Within PBEsol+D3(BJ), Bi substituting for Sb (7-fold site) in Ba5Sb4 in P21/c (1 in 16) is found to have a calculated largest spacing between adjacent energy levels near the Fermi level of 0.283 eV and a calculated occupied-unoccupied gap of 0.283 eV.

The (110) surface plane of ordered SnS0.2Se0.8 in C2/m (7.9 Å thick layer) was studied in r2SCAN, where its electron affinity equals 3.78 eV.

the palladium iron telluride PdFeTe2 in P-3m1 was studied in PBEsol, where its calculated E_gap equals 0.00 eV.

Within PBEsol, Sn substituting for Pb (6-fold site) in Pd3Pb2Se2 in R-3m (1 in 8) is found to have a substitution energy of -0.09 eV.

Within LDA, the (110) surface plane of ordered Ga0.5Al0.5Sb in I-42d (17.4 Å thick layer) is found to have an electron affinity of 4.18 eV.

Within r2SCAN+SOC, a Pb-on-Sn substitution in Nb6FeSn2 intermetallic in P31m (1 in every 6 substituted) is found to have a mean density of states in a window of roughly ±0.4 eV centred on EF of 0.724 states/eV per atom.

Within vdW-DF2, the (001) surface plane of Au4Cu4Sn intermetallic in I4/m (8.7 Å thick layer) (remark: doubtful) is found to have a mean density of states in a window of roughly ±0.2 eV centred on EF of 0.358 states/eV per atom.

Within PBEsol, Cu3Sc2AlSiSe8 in P-4 (remark: doubtful) is found to have a directionally averaged hole effective mass (harmonic mean) of 2.556 m0.

The (010) surface of Ti4Ni2P3 in Amm2 (10.7 Å film) was studied in r2SCAN, where its mean NN distance equals 2.363 Å, its film thickness measured between the outermost atomic centers equals 9.542 Å and its minimum nearest-neighbour distance equals 2.211 Å.

the calcium magnesium zinc selenide CaMgZn2Se4 in Amm2 was studied in HSE06, where its calculated E_gap equals 2.71 eV.

Ru3CoRh2Al6 intermetallic in Cmmm was studied in HSE06, where its mean density of states in a window of roughly ±0.4 eV centred on EF equals 0.273 states/eV per atom.

The (100) surface plane of Fe2Pd8Au intermetallic in C2/m (13.2 Å thick layer) was studied in HSE06 (remark: doubtful: it includes the strain energy of another functional's geometry), where its surface energy equals 1.71 J m⁻².

Within r2SCAN, NaLiScSbS4 in P2/m is found to have a shear modulus (VRH average) of 34.31 GPa, an E_VRH of 84.58 GPa, a mixing enthalpy with respect to P2/m Na2ScSbS4 and P2/m Li2ScSbS4 of -1.405 meV atom⁻¹, a Poisson's ratio (Voigt–Reuss–Hill average) of 0.232, a longitudinal acoustic velocity (polycrystalline average) of 5.449 km s⁻¹ and a transverse sound velocity vt of the polycrystalline aggregate of 3.217 km s⁻¹.

The (100) surface of LaCu2P2 in I4/mmm (5.8 Å film) was studied in PBEsol, where its WF equals 4.00 eV.

A sheet of SbTeBr in P3m1 (5 layers) was studied in HSE06+D3(BJ) (remark: doubtful), where its WF equals 6.77 eV.

ordered Hf0.8Zr0.2Se2 in C2/m was studied in r2SCAN+D3(BJ), where its a-axis length equals 6.508 Å, its lattice constant b equals 18.79 Å and its c-axis lattice parameter equals 6.202 Å.

Within rMS-RPBEl, the (10-10) surface plane of lithium barium magnesium silicide Li2BaMg2Si2 in R-3m (6.5 Å thick layer) is found to have a WF of 2.98 eV.

Within evGW0@PBEsol, a S-on-O substitution (next to 4 Al) in CaTi2O4-type magnesium aluminum oxide (doped with 4.17% sulfur) is found to have a calculated largest spacing between adjacent energy levels near the Fermi level of 7.101 eV and a calculated occupied-unoccupied gap of 7.101 eV.

Within LDA, a neutral C interstitial in IrRh in R-3m (32-atom cell) is found to have a mean density of states in a window of roughly ±0.4 eV centred on EF of 1.157 states/eV per atom.

Nb2Mo3S7Se3 in Cm was studied in rVV10, where its mean density of states in a window of roughly ±0.4 eV centred on EF equals 0.302 states/eV per atom.

An As-on-Si substitution in YSi2 (yttrium disilicide) in P6/mmm (doped with 4.17% arsenic) was studied in r2SCAN, where its mean density of states in a window of roughly ±0.4 eV centred on EF equals 0.487 states/eV per atom.

A neutral Pd monovacancy (site 1 of 2) in titanium tungsten palladium germanide Ti2WPd3Ge3 in Amm2 (cell size N_atoms = 36) was studied in r2SCAN, where its average displacement of first-nearest-neighbor atoms away from the defect site equals -0.095 Å and its largest displacement magnitude among host-lattice atoms equals 0.375 Å.

PtSe in R-3m was studied in SG4, where its mean density of states in a window of roughly ±0.4 eV centred on EF equals 0.511 states/eV per atom.

KBiSeTe in R3m was studied in PBEsol, where its mean atomic volume equals 32.8 Å^3/atom.

The (11-20) surface plane of AuGa intermetallic in P6_3/mmc (5.8 Å thick layer) was studied in r2SCAN+SOC, where its mean density of states in a window of roughly ±0.2 eV centred on EF equals 0.431 states/eV per atom.

A Se-on-S substitution in V2CS in R-3m (1 in every 7 substituted) was studied in PBEsol, where its substitution energy equals 0.78 eV.

A neutral Se monovacancy (next to 4 Zn) in ordered Mg0.5Zn0.5Se in Cm (32-atom supercell under +0.8% (10-10) biaxial strain ({211} of the parent cubic lattice)) was studied in PBEsol, where its average displacement of first-nearest-neighbor atoms away from the defect site equals -0.059 Å and its largest displacement magnitude among host-lattice atoms equals 0.785 Å.

A La-on-Ca substitution (next to 8 Ge and 4 Pt) in calcium platinum germanide Ca2PtGe3 in P6/mmm (1 in every 8 substituted) was studied in HSE06, where its mean density of states in a window of roughly ±0.4 eV centred on EF equals 0.226 states/eV per atom.

A sheet of SnGeSSe3 in P21/m (1 layer) was studied in HSE06+D3, where its mean NN distance equals 2.524 Å, its thickness between the outermost atoms equals 3.256 Å, its a-axis length equals 3.659 Å and its lattice constant b equals 12.62 Å.

Within HSE06, the (110) surface plane of Al2AsBi in I-42d (6.4 Å thick layer) is found to have a mean NN distance of 2.515 Å, a film thickness measured between the outermost atomic centers of 5.034 Å and a minimum nearest-neighbour distance of 2.421 Å.

Within MACE-MPA-0 (machine-learned potential), a Ge-on-In substitution in titanium palladium indium antimonide Ti2Pd2InSb in Fdd2 (1 in every 4 substituted) is found to have a substitution energy of -0.51 eV.

A Se-on-S substitution (3-fold site) in hafnium sulfide Hf5S8 in R-3m (1 in every 16 substituted) was studied in vdW-DF-C09, where its mean density of states in a window of roughly ±0.4 eV centred on EF equals 0.322 states/eV per atom.